First-principles data

compound; case; method; remark; formation energy E_f of the defect with charge +2 for a Fermi level at the top of the valence band [eV]
β-SiC; interstitial Al (Al_i), dopant-favourable growth limit, μ_Al − μ_Al(elemental) = 0 eV; r²SCAN with HSE06 band edges; "a lower state may be missing; not checked against measurements"; 2.73